Calculated properties

* low-density amorphous InGaZnO4 (4.75 g/cm³), O atom (bonded to 1 In, 1 Ga and 1 Zn; 3.07 Å from the defect) at an O vacancy holding two H (charge +2; as one H on metal and a hydroxyl; the missing O was bonded to 2 In and 1 Ga; nearest metals Ga at 1.7 Å, In at 2.0 Å, In at 2.3 Å, In at 3.6 Å and Zn at 4.6 Å): HSE06 on r2SCAN geometries (remark: such values missed their lab check; a learned potential made the glass) ¹⁷O quadrupole coupling C_Q (eQV_zz/h) 5.40 MHz
* amorphous In-Ga oxide (In:Ga = 3:1), O atom (bonded to 2 In and 1 Ga; 3.54 Å from the defect) at interstitial H (charge -1; as a hydroxyl; nearest metals In at 2.7 Å, In at 2.7 Å, In at 2.7 Å, Ga at 2.8 Å and In at 3.2 Å): r²SCAN (remark: such values missed their lab check; a learned potential made the glass; metals trap two of the electrons, and in HSE06 such forms are almost never as stable as charge +1; includes a lasting rearrangement of the glass) ¹⁷O quadrupole coupling C_Q (eQV_zz/h) 5.23 MHz, asymmetry η_Q of the quadrupole coupling tensor 0.40
* amorphous In-Ga-Zn oxide (In:Ga:Zn = 2:1:1), O atom (neighbours Ga at 1.86 Å (which has 4 O), In at 2.18 Å (4 O), In at 2.19 Å (5 O), Zn at 2.22 Å (4 O); 2.68 Å from the defect) at an O vacancy holding one H (charge +1; as H on metal; the missing O was bonded to 2 Ga and 1 Zn; nearest metals Ga at 1.8 Å, Zn at 1.9 Å, Ga at 2.6 Å, Ga at 2.7 Å and Ga at 3.7 Å): LAK on r2SCAN geometries (remark: such values missed their lab check; a learned potential made the glass) ¹⁷O quadrupole coupling C_Q (eQV_zz/h) 3.32 MHz, asymmetry η_Q of the quadrupole coupling tensor 0.73
* amorphous indium gallium zinc oxide with an atomic ratio of In:Ga:Zn = 3:2:1, O atom (bonded to 3 In and 1 Ga; 3.29 Å from the defect) at an O vacancy (charge 0; the missing O was bonded to 2 In and 1 Ga; nearest metals In at 1.8 Å, In at 2.3 Å, Ga at 2.6 Å, Ga at 3.0 Å and Ga at 3.3 Å): LAK on r2SCAN geometries (remark: such values missed their lab check; a learned potential made the glass; it may ionize in a larger cell) ¹⁷O quadrupole coupling C_Q (eQV_zz/h) 1.86 MHz
* amorphous indium gallium zinc oxide with an atomic ratio of In:Ga:Zn = 1:1:4, O atom (bonded to 1 In and 3 Zn at 2.00 to 2.23 Å), defect-free, quenched sample 1: r2SCAN with semicore states (remark: such values missed their lab check; a learned potential made the glass) ¹⁷O quadrupole coupling C_Q (eQV_zz/h) 3.47 MHz